DFT results

Within DFT-PBEsol, a slab cut parallel to the (001) plane of Co (ca. 9 Å thick, outermost cobalt exchanged for ruthenium) is found to have a net spin moment of 0.9 μB per atom.
MnRh (Pm-3m, cubic) was studied in DFT-PBEsol, where its net spin moment equals 2.0 μB per atom.
Within DFT-PBE, H4NiPdS2O10 (P-1) is found to have a net spin moment of 0.1 μB per atom.
AgPdMn₂As₂ (001) (P-4m2, tetragonal) (19.5 Å thick layer) was studied in DFT-PBE (remark: not the ground state), where its net spin moment equals 1.4 μB per atom.
The (001) surface of bcc Fe (Im-3m) (4.3 Å film) was studied in DFT-PBEsol, where its net spin moment equals 2.8 μB per atom.
VNiSi (110) (F-43m, cubic) (5.7 Å thick layer) was studied in DFT-PBE, where its net spin moment equals 0.1 μB per atom.
CeZnSbO (P4/nmm, tetragonal) was studied in DFT-PBEsol, where its net spin moment equals 0.2 μB per atom.
Within revPBE, Cu3Au-type MnNi₃ (111) (8.2 Å thick layer) is found to have a net spin moment of 1.3 μB per atom.
Within DFT-PBE, Co₄Pd (010) (Immm, orthorhombic) (5.3 Å thick layer) is found to have a net spin moment of 1.5 μB per atom.
Within RPBE, a slab cut parallel to the (100) plane of VO₂ (with a thickness of about 9 Å) is found to have a net spin moment of 0.3 μB per atom.
Within DFT (LDA), C40 VSi₂ (0001) (6.3 Å thick layer) is found to have a net spin moment of 0.2 μB per atom.
CdMnTe₂ (11-20) (P-3m1, trigonal) (6.2 Å thick layer) was studied in revPBE, where its net spin moment equals 1.2 μB per atom.
Within DFT-PBE, hcp Ni (11-20) (6.2 Å thick layer) is found to have a net spin moment of 0.7 μB per atom.
Within r2SCAN+D3(BJ), tolbachite (CuCl₂) is found to have a net spin moment of 0.3 μB per atom.
The (010) surface of TiVO4 (Cmmm) (13.2 Å film) was studied in vdW-DF2, where its net spin moment equals 0.2 μB per atom.
The (001) surface of MnFeGe2 (P21) (14.1 Å film) was studied in DFT-PBE, where its net spin moment equals 1.0 μB per atom.
A-Gd₂O₃ (0001) (11.7 Å thick layer) was studied in HSE06+D3(BJ), where its net spin moment equals 2.8 μB per atom.
Fe₃NiP₂ (Pmn2₁, orthorhombic) was studied in DFT-PBEsol, where its net spin moment equals 0.6 μB per atom.
Within DFT-r2SCAN, TiHf₂NbO₈ (C2/m, monoclinic) is found to have a net spin moment of 0.1 μB per atom.
Within DFT-PBE, BaMn₂P₂ (101) (I4/mmm, tetragonal) (7.3 Å thick layer) is found to have a net spin moment of 0.9 μB per atom.
Within DFT-r2SCAN, GdScSi₂ (Amm2, orthorhombic) is found to have a net spin moment of 1.9 μB per atom.
The (110) facet of tetrataenite (NiFe) (8.8 Å thick layer) was studied in DFT-PBE, where its net spin moment equals 1.7 μB per atom.
Sc₂V (11-20) (P-6m2, hexagonal) (4.7 Å thick layer) was studied in DFT-PBEsol, where its net spin moment equals 0.6 μB per atom.
A slab cut parallel to the (010) plane of ordered Hf₀.₅Ti₀.₅Si (thickness ≈ 10 Å, indices referred to the ordered cell, Nb substituted for the outermost Hf) was studied in RPBE, where its net spin moment equals 0.1 μB per atom.